[r2SCAN+rVV10] Sn5S4Se6 [P3m1], Sb substituting for Sn (site 4 of 5), 1 in 15: substitution energy = 1.01 eV
[PET-OMat-S (machine-learned potential)] MgZn3Se2TeS [No. 8]: E_f = -0.77 eV/atom
[DFT (r2SCAN)] rubidium potassium beryllium arsenide (Rb2K2BeAs2), slab model of the (11-20) surface, approximately 8 Å thick, indexed in the unit cell of the ordered structure: computed bandgap = 0.58 eV
[hybrid DFT (HSE06)] Zr3PdAu2Zn3 [P-62m]: density of states N(E) averaged over approximately EF ± 0.2 eV = 0.423 states/eV per atom
[DFT (LDA)] Ir-Pt compound IrPt, slab model of the (001) surface, around 8 angstroms thick, outermost iridium swapped out for rhodium: WF = 5.53 eV
[PET-OMAD-S (machine-learned potential)] A15 Ta3Sn, Be_{Sn} defect, substituted fraction x = 1/8: substitution energy = 1.01 eV
[DFT (r2SCAN)] CdO [Pm-3n], neutral O vacancy, 24-atom cell: average outward displacement of the defect's nearest neighbors = -0.209 Å, maximum host-atom displacement Δr_max = 0.217 Å
[r2SCAN-L] magnesium cobalt arsenide (MgCoAs) [No. 62]: density of states N(E) averaged over approximately EF ± 0.4 eV = 0.620 states/eV per atom
[DFT (PBEsol)] Pd3In2Sb [Cmcm] (remark: without LO-TO splitting): maximum zone-center phonon frequency (no LO-TO splitting) = 225 cm-1
[SCAN] lithium hafnium zirconium nitride (LiHfZrN3) [No. 12] (remark: doubtful: it includes the strain energy of another functional's geometry): E_f = -1.76 eV/atom
[hybrid DFT (HSE06)] ordered InP0.625Sb0.375 [No. 6], neutral Sb_{In} defect (site 6 of 8), 32-atom supercell, referenced to the pure elements (remark: doubtful: it includes the strain energy of another functional's geometry): defect formation energy = 1.83 eV
[DFT (LDA)] Ni-Ag-Al compound Ni3AgAl4 [No. 123], (1 1 0) slab, 10.2 Å thick film (remark: doubtful: it includes the strain energy of another functional's geometry): surface energy per unit area = 1.75 J m⁻²
[hybrid DFT (HSE06)] Cd2HgS2Te(1 0 0) surface [No. 119], 10.8 Å thick film: conduction band minimum below the vacuum level = 4.27 eV
[HISS] Zr2TiSi2 [P4/mbm], (100) surface, 13.6 Å film: WF = 3.44 eV
[DFT (r2SCAN)] Sc-Pd-Ga compound ScPd6Ga2 [No. 12]: density of states N(E) averaged over approximately EF ± 0.2 eV = 0.387 states/eV per atom
[PET-OMAD-S+D3(BJ) (machine-learned potential)] indium gallium antimonide (InGa6Sb7) [No. 160], neutral Cu_{i} defect, 42-atom supercell, referenced to the pure elements: defect formation energy = 1.05 eV
[r2SCAN+SOC] hafnium ruthenium silicide (Hf2RuSi2) [No. 127]: computed bandgap = 0.00 eV
[DFT (PBEsol)] Ca2MgO3 [P-3m1], (11-20) surface, 6.5 Å film: surface energy per unit area = 1.50 J m⁻²
[optPBE-vdW] ilmenite nickel titanium trioxide, Mg_{Ni} defect, substituted fraction x = 1/8 (remark: not the ground state): total spin magnetic moment of the cell = 14 Bohr magnetons, maximum local spin moment = 1.519 Bohr magnetons
[DFT (r2SCAN)] Mg-In-Bi compound Mg2InBi [No. 123]: lattice parameter a = 4.865 Å, c lattice constant = 4.210 Å
[PET-OMat-S (machine-learned potential)] Ag4Br3I [I-42m], neutral Br-on-I antisite, 32-atom cell, from the pure elements: defect formation energy = -0.17 eV
[vdW-DF-cx] lead cadmium tin telluride (Pb2CdSnTe4) [No. 123]: mean atomic volume = 32.2 Å^3/atom
[DFT (LDA)] YGeS [P4/nmm], (101) surface, 6.9 Å film: ionization potential (IP) = 5.14 eV
[DFT (r2SCAN)] Ga5AlAs3Sb3 [No. 156], neutral As_{Ga} defect (site 3 of 5), periodic cell with 48 atoms: average outward displacement of the defect's nearest neighbors = 0.095 Å, maximum host-atom displacement Δr_max = 0.128 Å
[r2SCAN+SOC] Y2Sc2AlN5 [C2/m], (100) surface, 9.4 Å film: WF = 2.84 eV
[PET-MAD-S 1.6 (machine-learned potential)] titanium silicide (Ti2Si) [No. 140], (1 0 0) slab, 15.2 Å thick film: surface energy per unit area = 2.87 J m⁻²
[DFT (LDA)] Ag-In compound AgIn [No. 11]: computed bandgap = 0.00 eV
[DFT (LDA)] cobalt zirconium silicide (Co2ZrSi2) [No. 139], Mo_{Co} defect, substituted fraction x = 1/10: density of states N(E) averaged over approximately EF ± 0.4 eV = 0.677 states/eV per atom
[SevenNet-l3i5 (machine-learned potential)] Sr-Rh-In-Sn compound Sr3RhIn3Sn2 [No. 157], neutral Vac_{Sr} defect, 27-atom supercell, referenced to the pure elements: defect formation energy = 2.24 eV
[hybrid DFT (HSE06)] Cs2ZnSnTeSe3 [No. 8]: Debye temperature derived from elastic moduli = 141.3 K
[hybrid DFT (HSE06)] iron chromium selenide (FeCr2Se4) [No. 12], (1 1 0) slab, 10.2 Å thick film (remark: doubtful: it includes the strain energy of another functional's geometry): surface energy per unit area = 0.30 J m⁻²
[DFT (r2SCAN)] In3AlP2As2 [No. 5], neutral In_{i} defect, periodic cell with 32 atoms: computed energy gap between occupied and unoccupied states = 0.000 eV